DFT results

Y2PtAg (space group P4/mmm, no. 123), (110) facet, film 9.9 angstroms in thickness
functional: HSE06
remark: doubtful: it includes the strain energy of another functional's geometry
surface energy: 1.01 J/m²

Ir8Rh (space group I4/mmm), (100) surface, 12.2 Å film
functional: PBEsol
surface energy: 3.44 J/m²

Sc5SiS5 (space group C2/m, no. 12), (100) facet, film 11.0 angstroms in thickness
functional: MACE-MPA-0 (machine-learned potential)
surface energy: 1.31 J/m²

LaSe2 (space group P2_1/c, no. 14), (001) facet, film 12.6 angstroms in thickness
functional: HSE06
surface energy: 0.67 J/m²

PtAl3 (space group Pnma), (100) surface, 10.2 Å film
functional: HSE06
remark: doubtful: it includes the strain energy of another functional's geometry
surface energy: 1.66 J/m²

MgCdZnTe3 (space group Imm2, no. 44), (010) facet, film 6.7 angstroms in thickness
functional: HISS
remark: doubtful: it includes the strain energy of another functional's geometry
surface energy: 0.34 J/m²

Mg4ZrZn5 (space group P4/mmm, no. 123), (110) facet, film 4.5 angstroms in thickness
functional: PBEsol
surface energy: 0.98 J/m²

Al2CS (space group I-42d, no. 122), (110) facet, film 7.1 angstroms in thickness
functional: HSE06
surface energy: 1.57 J/m²

Pt2GeBi (space group Pbcm, no. 57), (010) facet, film 10.9 angstroms in thickness
functional: PBEsol
surface energy: 0.85 J/m²

LaRuNiGa2 (space group P4/nmm, no. 129), (100) facet, film 8.7 angstroms in thickness
functional: MS-PBEl
remark: doubtful: it includes the strain energy of another functional's geometry
surface energy: 1.36 J/m²

Cd4ZnSeTe4 (space group Cm), (010) surface, 8.9 Å film
functional: MS0
remark: doubtful: it includes the strain energy of another functional's geometry
surface energy: 0.25 J/m²

Ta2WMo8 (space group C2/m), (001) surface, 13.6 Å film
functional: r2SCAN+SOC
remark: doubtful: it includes the strain energy of another functional's geometry
surface energy: 3.55 J/m²

ordered Ba0.5Sr0.25Ca0.25 (space group P4mm, no. 99), (110) facet, film 6.8 angstroms in thickness
functional: r²SCAN
surface energy: 0.36 J/m²

Sr2Ag2Ga (space group C2/c), (100) surface, 10.0 Å film
functional: r2SCAN+rVV10
surface energy: 0.72 J/m²

Sc2HfGe2 (space group P4/mbm, no. 127), (100) facet, film 10.7 angstroms in thickness
functional: AM05
remark: doubtful: it includes the strain energy of another functional's geometry
surface energy: 2.04 J/m²

Ag4Cu3 (space group I4mm), (100) surface, 4.2 Å film
functional: EAM (force field)
surface energy: 1.16 J/m²

TlFeSe2 (space group C2/m, no. 12), (100) facet, film 10.3 angstroms in thickness
functional: N12
remark: not the ground state; doubtful: it includes the strain energy of another functional's geometry
surface energy: 0.10 J/m²

IrCo4Ni2 (space group R3m, no. 160), (11-20) facet, film 5.1 angstroms in thickness
functional: MACE-MPA-0 (machine-learned potential)
surface energy: 2.39 J/m²

TiTaGe (space group I4/mmm, no. 139), (001) facet, film 7.1 angstroms in thickness
functional: HSE06
remark: doubtful: it includes the strain energy of another functional's geometry
surface energy: 1.57 J/m²

PbCd3S4 (space group Cm, no. 8), (010) facet, film 4.2 angstroms in thickness
functional: PET-OMAD-S (machine-learned potential)
surface energy: 0.29 J/m²

Zr3NbPd2 (space group P4/mmm, no. 123), (110) facet, film 9.5 angstroms in thickness
functional: LDA
remark: doubtful: it includes the strain energy of another functional's geometry
surface energy: 2.05 J/m²

CaYZn4 (space group Immm, no. 71), (100) facet, film 6.6 angstroms in thickness
functional: PET-OMat-S (machine-learned potential)
surface energy: 0.97 J/m²

SrCa3Zn (space group Cm, no. 8), (010) facet, film 4.1 angstroms in thickness
functional: r²SCAN
surface energy: 0.53 J/m²

MgTi4Rh5 (space group P4/mmm, no. 123), (110) facet, film 8.8 angstroms in thickness
functional: PBEsol
surface energy: 1.80 J/m²